Computed values

| crystal | space group | method | remark | ΔH<sub>mix</sub> relative to Co<sub>2</sub>PtNi<sub>6</sub> (C2/m) and Mn<sub>2</sub>PtNi<sub>6</sub> (C2/m) [meV per atom] |
|---|---|---|---|---|
| MnCoPtNi<sub>6</sub> | Cm | r2SCAN meta-GGA | doubtful: it includes the strain energy of another functional's geometry | 2.708 |